According to r2SCAN+rVV10, a neutral Ga vacancy in AgGa2AsSe2 (I-4m2) (Ga-rich) has a ΔEf of 2.76 eV.
At the DFT-r2SCAN level, the Vac(Ga)^0 defect in LiAu3Ga (P2_1/m, No. 11) (Ga-rich regime) shows a ΔEf of 1.18 eV.
According to DFT-r2SCAN, the Vac(N)^0 defect in Ti4ON3 (Pm-3m, No. 221) (N-rich regime) has a ΔEf of 2.98 eV.
At the DFT-r2SCAN level, the Vac(Pd)^0 defect in Sr2PdAl3 (Cm, No. 8) (Pd-rich regime) shows a ΔEf of 2.28 eV.
At the DFT-r2SCAN level, the Va(C)^0 defect in V2CuC (P6_3/mmc, No. 194) (C-rich regime) shows a ΔEf of 2.54 eV.
At the DFT-r2SCAN level, a neutral Fe vacancy in FeIr4 (I4/m) (Fe-rich) shows a ΔEf of 1.98 eV.
According to DFT-r2SCAN, a neutral Zn vacancy in Mg3ZnS4 (Pmn21) (Zn-rich) has a ΔEf of 5.01 eV.
At the DFT-r2SCAN level, the Vac(Ba)^0 defect in Ba2Ge2Se5 (Pnma, No. 62) (Ba-rich regime) shows a ΔEf of 6.53 eV.
At the DFT-r2SCAN level, the Vac(Ag)^0 defect in Ag3Sn3Ge2P6 (I-43m, No. 217) (Ag-rich regime) shows a ΔEf of 1.39 eV.
At the DFT-r2SCAN level, the Vac(O)^0 defect in ilmenite NaBiO3 (R-3, No. 148) (O-rich regime) shows a ΔEf of 1.59 eV.
According to r2SCAN+rVV10, the Vac(Cd)^0 defect in Hg4CdSe5 (I-4m2, No. 119) (Cd-rich regime) has a ΔEf of 2.94 eV.
At the DFT-r2SCAN level, the Vac(O)^0 defect in PbTi2O6 (C2/m, No. 12) (O-rich regime) shows a ΔEf of 1.27 eV.
According to DFT-r2SCAN, a neutral O vacancy in Ca4Ru6O19 (I23) (O-rich) has a ΔEf of 1.50 eV.
According to r2SCAN+rVV10, the Vac(Ag)^0 defect in Ag2HgSnTe4 (I-42m, No. 121) (Ag-rich regime) has a ΔEf of 0.41 eV.
According to DFT-r2SCAN, the Vac(Cu)^0 defect in CuCd2InS4 (Pmn2_1, No. 31) (Cu-rich regime) has a ΔEf of 0.91 eV.
According to r2SCAN+rVV10, the Vac(Se)^0 defect in Ag2HgGeSe4 (Pmn2_1, No. 31) (Se-rich regime) has a ΔEf of 1.41 eV.
At the DFT-r2SCAN level, the Vac(Au)^0 defect in Ce3YAu8In4 (R-3m, No. 166) (Au-rich regime) shows a ΔEf of 0.86 eV.
At the DFT-r2SCAN level, the Vac(Mg)^0 defect in orthorhombic MgSiN2 (Mg-rich regime) shows a ΔEf of 6.70 eV.
According to r2SCAN+rVV10, the Vac(O)^0 defect in Bi2TiO5 (Cmc2_1, No. 36) (O-rich regime) has a ΔEf of 3.86 eV.
At the DFT-r2SCAN level, the Vac(N)^0 defect in CdGaON (Pca2_1, No. 29) (N-rich regime) shows a ΔEf of 1.58 eV.
At the DFT-r2SCAN level, the Vac(Sn)^0 defect in perovskite BaSnO3 (Sn-rich regime) shows a ΔEf of 10.47 eV.
At the DFT-HSE06 level, a neutral Se vacancy in Cs2CdSe2 (Ibam) (Se-rich) shows a ΔEf of 3.07 eV.
At the DFT-r2SCAN level, a neutral O vacancy in In11Sb3O24 (P1) (O-rich) shows a ΔEf of 2.73 eV.
According to DFT-r2SCAN, the Vac(Nb)^0 defect in 1:2 ordered perovskite Ba3MgNb2O9 (Nb-rich regime) has a ΔEf of 14.42 eV.
At the DFT-r2SCAN level, a neutral O vacancy in LiTiSi2O6 (C2/c) (O-rich) shows a ΔEf of 5.72 eV.
According to DFT-r2SCAN, the Vac(O)^0 defect in Na2TiTeO6 (R3, No. 146) (O-rich regime) has a ΔEf of 2.81 eV.
At the DFT-r2SCAN level, the Vac(Se)^0 defect in K2Ag2SnSe4 (P2/c, No. 13) (Se-rich regime) shows a ΔEf of 1.36 eV.
According to r2SCAN+rVV10, the Vac(Cd)^0 defect in LiCd2GaS4 (I-42m, No. 121) (Cd-rich regime) has a ΔEf of 4.27 eV.
According to DFT-r2SCAN, the Vac(O)^0 defect in PbGa2O4 (Ama2, No. 40) (O-rich regime) has a ΔEf of 3.86 eV.
At the r2SCAN+rVV10 level, the Vac(Zn)^0 defect in Zn2TeSe (R3m, No. 160) (Zn-rich regime) shows a ΔEf of 2.32 eV.
According to DFT-r2SCAN, the Vac(S)^0 defect in MgZn2S3 (Cmc2_1, No. 36) (S-rich regime) has a ΔEf of 4.16 eV.
At the DFT-r2SCAN level, a neutral O vacancy in LaVO4 (P21/c) (O-rich) shows a ΔEf of 4.99 eV.